Formula, Space group, Case, Functional, Remark, net magnetization [μB/atom], experiment
D03 AlFe3, -, -1% biaxial strain in the (111) plane, WC, -, 1.47, unstrained AlFe3 (Fm-3m): saturation moment per atom = 1.3 μB
trigonal hafnium tantalum vanadium sulfide Hf2TaVS8, No. 156, -, rVV10, -, 0.09, -
tetragonal intermetallic RaCr2Bi2, No. 139, -1% biaxial strain in the (110) plane, r²SCAN, -, 0.00, -
FrCrS2, R-3m, spins parallel, TASK, -, 0.75, -
CsCl-type AlFe, -, -0.8% biaxial strain in the (111) plane, rev-vdW-DF2, -, 0.31, -
tetragonal rubidium cobalt fluoride Rb2CoF4, No. 139, -1% uniaxial strain along [110], HSE06, -, 0.43, -
MnIr7, I4/mmm, -, r²SCAN, -, 0.00, -
rhombohedral Co3GeRuSi3, No. 146, -, r²SCAN, -, 0.15, -
cubic manganese silicide Mn3Si, No. 223, -, OFR2, -, 0.56, -
rhombohedral hafnium titanium molybdenum sulfide HfTiMoS6, No. 146, -, HSE06, -, 0.22, -
tetragonal intermetallic Hf2CrIr, No. 123, -, r2SCAN+rVV10, -, 0.26, -
TiRhCoIn, I-4m2, -, PBEsol, -, 0.00, -
Gd3Si2, P4/mbm, -, LDA, -, 4.37, -
trigonal S3Se5VZr3, No. 156, -, HSE06+D3(BJ), -, 0.09, -
tetragonal intermetallic ScPtCo2, No. 123, -, PBEsol, doubtful: it relaxed to a cell whose proportions differ from the given one's by over 8%, 0.66, -
monoclinic intermetallic Co3Pt8, No. 12, -, optB88-vdW, -, 0.73, -